{"formula": "TiN(001)/a-ZrO₂/TiN(001) stack with 5.2 extra O atoms per nm²", "case": "Zr atom (bonded to 5 O at 2.05 to 2.18 Å and 1 N at 2.72 Å; 2.4 Å from the defect's centre; 2.7 Å into the amorphous ZrO2 from the electrode's outer plane) at an O vacancy (1.9 Å into the amorphous ZrO2 from the electrode's outer plane) in a stack", "xc": "r²SCAN", "remark": "one small model of the interface; a lower structure may be missing", "Bader charge on Zr in the ground state [e]": 2.61, "number of extra electrons on the core-ionised atom in bands within approximately 1 eV of the Fermi level": 0.67}
{"formula": "titanium silicide TiSi", "sg": "Pnma, #62", "case": "Zr_Si", "xc": "r²SCAN", "Zr Bader charge [e]": 0.48, "μ(Zr) [μ_B]": 0.18, "trace of the relaxation volume tensor [Å3]": 12.3, "nearest Zr–Ti separation [Å]": 2.56, "nearest Zr–Si separation [Å]": 2.65}
{"formula": "niobium nitride Nb₂N", "sg": "P3̄1m, #162", "case": "vacancy-mediated Zr diffusion, substitutional on the Nb site, paired with V_Nb", "xc": "r²SCAN", "q_Bader(Zr) at the transition state [e]": 1.46, "local magnetic moment on Zr in the transition state [μ_B]": 0, "relaxation volume at the saddle point [Å3]": 2.1, "minimum Zr-N distance at the transition state [Å]": 2.18}
{"formula": "hafnium zirconium oxide HfZrO₄", "sg": "Pc, #7", "case": "La_Zr–Y_Hf, polar orthorhombic phase, Hf and Zr in alternate (001) planes, charge 0, atom: Zr with 8 O at 2.00 to 2.51 Å, 3.5 Å from the defect", "xc": "r²SCAN", "ground-state Bader charge of Zr [e]": 2.65, "defect-induced change in the Bader charge on zirconium [e]": -0.02}